Calculated properties

## In2AsSe (space group P4/mmm)
DFT (r2SCAN) results
net moment: 0.0 μB per atom

## GaSe (space group Pnnm)
r2SCANh results
energy of formation: -0.6 eV per atom
observed: GaSe (phase not stated): formation enthalpy = -146.4 kJ/mol (298 K)

## PbCu9Cd3Sb3S13 (space group R3)
hybrid DFT (HSE06) results
calculated least direct gap: 2.18 eV
density: 5.15 g/cm³
energy above competing phases: 13 meV/atom

## Ba16GeO17 (space group P21/m)
r2SCAN+rVV10 results
density: 5.91 g/cm³
energy above competing phases: 58 meV/atom
cohesive energy: 5.32 eV/atom

## CaLi2Si4S4 (space group P-3m1, no. 164)
r2SCAN+rVV10 results
density: 2.19 g/cm³
energy above competing phases: 95 meV/atom
cohesive energy: 4.38 eV/atom

## ZnO (zinc oxide) (space group F-43m, no. 216)
fully quasi-harmonic phonons in HSE06 (with r2SCAN's k-mesh correction) results
mean linear thermal expansion at 300 K in the full quasi-harmonic approximation by HSE06: 4.6 10⁻⁶/K
observed: ZnO (P63mc): linear thermal expansion coefficient = 4 10⁻⁶/K (average coefficient)

## GePN3 (space group Cc)
DFT (r2SCAN) results
volume: 12 Å³ per atom

## Sn2HfCa3N6 (space group P-3m1, no. 164)
r2SCAN+rVV10 results
volume: 13 Å³ per atom

## In2SrAs2 (space group P63/mmc, no. 194)
DFT (r2SCAN) results
volume: 29 Å³ per atom

## Si2ON2 (space group Cmc21)
r2SCAN+rVV10 results
bulk modulus: 126 GPa

## Cu2Si2As3P (space group Cmm2, no. 35)
DFT (r2SCAN) results
bulk modulus: 88 GPa

## PtIr4OsTa3Y3Sb6 (space group Pmm2, no. 25)
r2SCAN with the gap of HSE06, with independent particles results
film's extinction coefficient k at 365 nm: 2.86
film's refractive index n at 365 nm: 3.85

## Zn5Nd2Ge3 (space group P4mm, no. 99)
DFT (r2SCAN) results
volume: 19 Å³ per atom

## WS2 (tungsten disulfide) (space group P63/mmc, no. 194)
HSE06+D3 results
calculated least direct gap: 2.40 eV
calculated band gap with spin-orbit coupling: 1.24 eV
density: 8.19 g/cm³
energy above competing phases: -911 meV/atom
observed: smallest direct gap = 1.98 eV (300 K, A exciton transition energy, exciton binding not added), band gap = 1.4 eV (bulk, indirect), density = 7.6 g/cm³

## Fe2O3 (ferric oxide) (space group C2/m, no. 12)
r2SCAN+U results
energy of formation: -1.6 eV per atom
observed: Fe2O3 (R-3c): formation enthalpy = -822.16 kJ/mol (298 K)

## Ti2BiLuO7 (space group Ima2, no. 46)
r2SCAN+U results
energy of formation: -3.0 eV per atom

## TlSn2Br5 (space group I4/mcm), (111) surface
r2SCAN+rVV10 results
surface energy: 0.3 J/m²

## FeNbO4 (iron(III) niobate) (space group P21212, no. 18)
r2SCAN+U results
density: 5.36 g/cm³
energy above competing phases: 40 meV/atom

## VCu2NaS4 (space group P-42m, no. 111)
DFT (r2SCAN) results
volume: 25 Å³ per atom

## Pd2Co3O9 (space group P-1, no. 2)
DFT (r2SCAN) results
largest atomic moment: 0.54 μB
magnetisation: 0.00 T
lead of parallel spins over the best other order: -5 meV per magnetic atom

## IrRhLi2 (space group P-6m2, no. 187)
r2SCAN+rVV10 results
bulk modulus: 141 GPa

## Ag3HgPO4 (space group C2)
HSEsol results
volume: 15 Å³ per atom

## MgSi8C8 (space group R-3m, no. 166)
DFT (r2SCAN) results
density: 3.18 g/cm³
cohesive energy: 6.13 eV/atom

## Na2InSbS4 (space group R-3m)
r2SCANh results
energy of formation: -0.9 eV per atom

## LuAsO4 (lutetium arsenate) (space group I41/amd, no. 141), temperature: 300
Boltzmann equation in PET-MAD, on a structure that the potential relaxed and DFT didn't results
share of the lattice thermal conductivity that is tunnelling between modes at 300 K by the Boltzmann equation in a learned potential: 2.91 %
share of the heat-carrying phonons' scattering that is by four-phonon collisions at 300 K by the Boltzmann equation in a learned potential: 4.3 %
free path beyond which half of the heat is carried at 300 K by the Boltzmann equation in a learned potential: 48.1 nm
lattice thermal conductivity along a at 300 K by the Boltzmann equation in a learned potential: 8.26 W/(m K)
lattice thermal conductivity along b at 300 K by the Boltzmann equation in a learned potential: 8.26 W/(m K)
lattice thermal conductivity along c at 300 K by the Boltzmann equation in a learned potential: 12.22 W/(m K)

## HfN (hafnium nitride) (space group P63/mmc, no. 194)
DFT (r2SCAN) results
contrast of the reflectance between polarisations at 633 nm: 10 points
mean ε2 of the transitions between bands from 800 to 2500 nm: 52.9
mean absorption of a small sphere in water from 700 to 1350 nm: 2.6 μm² per μm³
mean absorption of a small sphere in water from 400 to 700 nm: 46.0 μm² per μm³

## SnCu3P7 (space group P21/m, no. 11), temperature: 600, bands: hse06, carriers: electrons, doping: 19
phonons at Γ and the response to a field (r2SCAN) results
static permittivity, as AMSET was given it: 18.0
polar phonon's effective energy: 14 meV

## CrPdAgO4 (space group P4122, no. 91)
r2SCAN+U results
energy of formation: -1.2 eV per atom

## MnNiO2 (space group R-3m, no. 166)
r2SCAN+U results
largest atomic moment: 4.20 μB
magnetisation: 0.00 T
lead of parallel spins over the best other order: -93 meV per magnetic atom

## Ga2Pt2O7 (space group P2/m, no. 10)
DFT (r2SCAN) results
shear modulus: 76 GPa
Young's modulus: 202 GPa

## GeI2 (germanium diiodide) (space group R-3m, no. 166)
rev-vdW-DF2 results
energy of formation: -0.3 eV per atom
observed: GeI2 (P-3m1): formation enthalpy = -92 kJ/mol (298 K)

## AlInHgTe4 (space group I-4, no. 82)
HSE06+D3 results
calculated least direct gap: 1.63 eV
density: 6.28 g/cm³
energy above competing phases: 10 meV/atom